## IrMn7 (Fm-3m), +0.5% uniaxial strain along [001]
MACE-MPA-0 (machine-learned potential) results
total energy per atom referenced to zero strain: 0.119 meV per atom
stress along the uniaxial loading direction (positive for tension): 0.652 GPa

## cubic columbium carbide, ε_biax = +1.6% in the (110) plane, all other strains zero
WC results
density of electronic states g(E) within roughly 0.2 eV on either side of the Fermi level: 0.384 states/eV per atom
average Fermi velocity: 7.752 10⁵ m/s

## ScTiGeN (P3̄m1)
SCAN+rVV10 results
density of electronic states g(E) within roughly 0.2 eV on either side of the Fermi level: 0.489 states/eV per atom

## Ba₂Mg₆Si₂Ge (Ima2)
HSE06 hybrid DFT results
density of electronic states g(E) within roughly 0.4 eV on either side of the Fermi level: 0.305 states/eV per atom

## ordered In₀.₆₂₅Ga₀.₃₇₅Bi (C2/m)
GGA-PBEsol results
incompressibility: 51 GPa

## Ir₂Ni (P3̄m1), -0.75% equibiaxial strain in (112̄0)
GGA-PBEsol results
density of electronic states g(E) within roughly 0.2 eV on either side of the Fermi level: 1.277 states/eV per atom
average Fermi velocity: 3.983 10⁵ m/s
total energy per atom referenced to zero strain: 3.110 meV per atom
average in-plane normal stress (+ tensile, − compressive): -5.094 GPa

## MnIn₁₂ (Im3̄)
LDA (VWN) results
calculated energy gap: 0.00 eV

## Pd6AlSb (Amm2)
DFT-LDA results
remark: doubtful: it includes the strain energy of another functional's geometry
ΔH_f: -0.53 eV atom⁻¹

## W₃Ag₂Ni (P4/mmm)
r²SCAN+rVV10 results
calculated energy gap: 0.00 eV

## Cu₂MnHfS₄ (I4̄2m), +2% equibiaxial strain in (010)
PBEsol+DMFT results
largest local d moment surviving at long times in the paramagnet: 4.771 μ_B
highest instantaneous on-site magnetic moment of the d electrons: 4.796 μ_B

## LaYSbBi (R3m), uniaxial strain ∥ [112̄0]: -1%
r²SCAN+D3(BJ)-ATM+SOC results
density of electronic states g(E) within roughly 0.2 eV on either side of the Fermi level: 0.136 states/eV per atom

## La6In3PSe2 (C2/m)
MACE-MPA-0 (machine-learned potential) results
ΔH_f: -1.12 eV atom⁻¹

## PuZn2 (Fd-3m)
PET-OMat-S (machine-learned potential) results
G_Hill: 26.77 GPa
Young's modulus (Voigt–Reuss–Hill average): 69.40 GPa
elastic stiffness constant C11: 108.6 GPa
elastic stiffness constant C12: 30.79 GPa
elastic stiffness constant C44: 20.76 GPa
ν (Hill average): 0.296

## K₂Pt₄SeS₅ (Cm)
r2SCAN meta-GGA results
electron band mass: 0.45 m₀

## Au₅In (P4/mmm)
GGA-PBEsol results
density of electronic states g(E) within roughly 0.2 eV on either side of the Fermi level: 0.340 states/eV per atom
energy relative to the R32 phase: 35.37 meV per atom

## LaZn₂GeC (Cmcm), +0.8% equibiaxial strain in (001)
GGA-PBEsol results
density of electronic states g(E) within roughly 0.2 eV on either side of the Fermi level: 0.408 states/eV per atom
total energy per atom referenced to zero strain: 0.972 meV per atom
average in-plane normal stress (+ tensile, − compressive): 1.195 GPa

## Sr4PbSe5 (I4/mmm)
r2SCAN meta-GGA results
electron band mass: 0.21 m₀

## MgY₃Ga₂ (P4/mmm)
r2SCAN meta-GGA results
incompressibility: 59 GPa

## PtZrTiSe₆ (Cm), with the lattice vectors of HfZrTiSe₆
PBEsol+DMFT results
calculated energy gap: 0.43 eV

## ZrPt₆Ag (P4/mmm)
r2SCAN meta-GGA results
density of electronic states g(E) within roughly 0.2 eV on either side of the Fermi level: 0.827 states/eV per atom

## InS₂ (P3̄m1)
HSE06 hybrid DFT results
density of electronic states g(E) within roughly 0.2 eV on either side of the Fermi level: 0.534 states/eV per atom
average Fermi velocity: 5.931 10⁵ m/s

## Sr₂Rh₂Ni (Immm)
r2SCAN meta-GGA results
remark: doubtful: it includes the strain energy of another functional's geometry
ΔH_f: -0.17 eV atom⁻¹

## La₂Si₂O₇ (lanthanum pyrosilicate) (C2/m)
GGA-PBEsol results
ΔH_f: -3.18 eV atom⁻¹

## ordered Ta₁.₅Nb₀.₅O₃ (P1̄), uniaxial strain ∥ [100]: -2.4%
SOGGA results
calculated energy gap: 0.41 eV